When the point defect Re(Mo) in tetragonal MoPt2Cu (P4/mmm, No. 123) (1/8 substitution) is calculated with r2SCAN, the density of states N(E) averaged over approximately E_F ± 0.4 eV is 0.554 states/eV per atom. When the point defect Mg(Sn) in ordered chalcopyrite zinc tin phosphide (1/10 substitution) is calculated with LDA+U (remark: doubtful), the net spin magnetic moment per cell is 0.015 μ_B.